DFT results

## Ti-site co-substituted α-PbO<sub>2</sub>-type TiO<sub>2</sub> (1 Pb + 2 Ta, 8-f.u. cell), lowest arrangement found, stress-free, space group P1
r²SCAN+rVV10 results
remark: not checked against measurements; the α-PbO2-type cell is partly reconstructed; the α-PbO2-type cell's phonons weren't tested
shortest lattice constant: 4.690 Å
middle lattice constant: 5.037 Å
longest lattice constant: 5.629 Å
volume per formula unit: 33.20 Å³
largest displacement from an ideal site: 0.93 Å

## Ti-site co-substituted α-PbO<sub>2</sub>-type TiO<sub>2</sub> (1 Al + 1 V, 16-f.u. cell), lowest arrangement found, stress-free, space group C2
r²SCAN+rVV10 results
remark: not checked against measurements; the α-PbO2-type cell's phonons weren't tested
shortest lattice constant: 4.515 Å
middle lattice constant: 4.868 Å
longest lattice constant: 5.482 Å
volume per formula unit: 30.12 Å³
largest displacement from an ideal site: 0.16 Å

## rutile SnO<sub>2</sub>, stress-free, space group P42/mnm
r²SCAN+rVV10 results
remark: not checked against measurements
shortest lattice constant: 3.201 Å
middle lattice constant: 4.747 Å
longest lattice constant: 4.747 Å
volume per formula unit: 36.07 Å³
largest displacement from an ideal site: 0.01 Å

## α-PbO<sub>2</sub>-structured TiO<sub>2</sub> with 1 Zr replacing Ti for every 8 formula units, stress-free, space group C2
r²SCAN+rVV10 results
remark: not checked against measurements; the α-PbO2-type cell's phonons weren't tested
shortest lattice constant: 4.603 Å
middle lattice constant: 4.920 Å
longest lattice constant: 5.519 Å
volume per formula unit: 31.25 Å³
largest displacement from an ideal site: 0.19 Å

## α-PbO<sub>2</sub>-type polymorph of TiO<sub>2</sub> with 1 Gd-for-Ti and 1 F-for-O substitutions in 8 f.u., lowest arrangement found, stress-free, space group P1
r²SCAN+rVV10 results
remark: not checked against measurements; the α-PbO2-type cell is partly reconstructed; the α-PbO2-type cell's phonons weren't tested
shortest lattice constant: 4.674 Å
middle lattice constant: 4.955 Å
longest lattice constant: 5.553 Å
volume per formula unit: 32.13 Å³
largest displacement from an ideal site: 0.39 Å

## Al-substituted anatase TiO<sub>2</sub> with 2 Al on the Ti sublattice and 1 vacancy on the O sublattice per 16 f.u., one quasi-random cell, stress-free, space group P1
r²SCAN+rVV10 results
remark: not checked against measurements
shortest lattice constant: 3.739 Å
middle lattice constant: 3.772 Å
longest lattice constant: 9.539 Å
volume per formula unit: 33.63 Å³
largest displacement from an ideal site: 0.34 Å

## Ti-site co-substituted α-PbO<sub>2</sub>-type TiO<sub>2</sub> (1 Ga + 1 Ta, 8-f.u. cell), lowest arrangement found, stress-free, space group P1
r²SCAN+rVV10 results
remark: not checked against measurements; the α-PbO2-type cell's phonons weren't tested
shortest lattice constant: 4.555 Å
middle lattice constant: 4.907 Å
longest lattice constant: 5.517 Å
volume per formula unit: 30.83 Å³
largest displacement from an ideal site: 0.10 Å

## α-PbO2-type TiO2 with 2 Pb for Ti and 2 O vacancies in 8 formula units, lowest arrangement found, stress-free, space group P1
r²SCAN+rVV10 results
remark: not checked against measurements; the α-PbO2-type cell is probably only metastable; the α-PbO2-type cell is partly reconstructed; the α-PbO2-type cell's phonons weren't tested
shortest lattice constant: 4.847 Å
middle lattice constant: 5.127 Å
longest lattice constant: 5.491 Å
volume per formula unit: 33.89 Å³
largest displacement from an ideal site: 0.97 Å

## Ti-site co-substituted α-PbO<sub>2</sub>-type TiO<sub>2</sub> (1 La + 1 V, 8-f.u. cell), lowest arrangement found, stress-free, space group P1
r²SCAN+rVV10 results
remark: not checked against measurements; the α-PbO2-type cell is partly reconstructed; the α-PbO2-type cell's phonons weren't tested
shortest lattice constant: 4.707 Å
middle lattice constant: 4.938 Å
longest lattice constant: 5.623 Å
volume per formula unit: 32.66 Å³
largest displacement from an ideal site: 0.51 Å

## ilmenite modification of AgNbO<sub>3</sub>, stress-free, space group R-3
r²SCAN+rVV10 results
remark: not checked against measurements; the ilmenite-type cell's phonons weren't tested
shortest lattice constant: 5.349 Å
middle lattice constant: 5.349 Å
longest lattice constant: 16.084 Å
volume per formula unit: 66.43 Å³
largest displacement from an ideal site: 0.09 Å

## (Sc, F) co-doped anatase TiO<sub>2</sub> (2 Sc_Ti + 2 F_O in 8 f.u.), lowest arrangement found, stress-free, space group C2/m
r²SCAN+rVV10 results
remark: not checked against measurements
shortest lattice constant: 3.802 Å
middle lattice constant: 3.850 Å
longest lattice constant: 9.838 Å
volume per formula unit: 35.99 Å³
largest displacement from an ideal site: 0.30 Å

## brookite (TiO<sub>2</sub>)_16 cell with 1 O missing and 2 Nd occupying Ti positions, lowest arrangement found, stress-free, space group P1
r²SCAN+rVV10 results
remark: not checked against measurements; the brookite cell is partly reconstructed; the brookite cell's phonons weren't tested
shortest lattice constant: 5.176 Å
middle lattice constant: 5.463 Å
longest lattice constant: 9.488 Å
volume per formula unit: 33.53 Å³
largest displacement from an ideal site: 0.81 Å

## (Sr, F) co-doped anatase TiO<sub>2</sub> (1 Sr_Ti + 2 F_O in 16 f.u.), lowest arrangement found, stress-free, space group P-4m2
r²SCAN+rVV10 results
remark: not checked against measurements
shortest lattice constant: 3.778 Å
middle lattice constant: 3.778 Å
longest lattice constant: 10.016 Å
volume per formula unit: 35.74 Å³
largest displacement from an ideal site: 0.82 Å

## α-PbO2-type TiO2 with 1 Hf for Ti in 8 formula units, stress-free, space group C2
r²SCAN+rVV10 results
remark: not checked against measurements; the α-PbO2-type cell's phonons weren't tested
shortest lattice constant: 4.589 Å
middle lattice constant: 4.920 Å
longest lattice constant: 5.526 Å
volume per formula unit: 31.19 Å³
largest displacement from an ideal site: 0.16 Å

## 4H hexagonal CdTiO3, stress-free, space group Cc
r²SCAN+rVV10 results
remark: not checked against measurements; the 4H hexagonal cell's phonons weren't tested
shortest lattice constant: 5.393 Å
middle lattice constant: 5.404 Å
longest lattice constant: 9.429 Å
volume per formula unit: 59.45 Å³
largest displacement from an ideal site: 1.02 Å

## anatase-type TiO<sub>2</sub> containing 1 interstitial H and 1 Ti-site Nd for every 8 formula units, lowest arrangement found, stress-free, space group P1
r²SCAN+rVV10 results
remark: not checked against measurements
shortest lattice constant: 3.747 Å
middle lattice constant: 3.748 Å
longest lattice constant: 10.395 Å
volume per formula unit: 36.47 Å³
largest displacement from an ideal site: 0.93 Å